First-principles data

formula & symmetry & expt. & theory & calculated band gap E$_{g}$ [eV] \\
\hline
tetragonal Li$_{2}$TlCa$_{4}$InO$_{8}$ & P4mm & - & r²SCAN+rVV10 & 0.67 \\
Ni6RuZn & P-6m2 & - & r²SCAN & 0.00 \\
LiGaGeO4 & R3 & - & HSE06 & 5.17 \\
monoclinic Al$_{6}$ON$_{5}$Cl & Cc & - & HSE06 & 3.86 \\
BaCaSc2O5 & P4/mmm & - & HSE06 & 3.83 \\
orthorhombic lead oxide (PbO) & Pcca & PbO (tetragonal, P4/nmm): band gap = 1.9 eV (indirect) & G0W0 with spin-orbit coupling & 2.63 \\
Ca4SiS2 & Cmcm & - & HSE06 & 0.29 \\
orthorhombic ordered Sn$_{0.5}$Ge$_{0.5}$Se & Pmc2$_{1}$ & - & HSE06 & 1.08 \\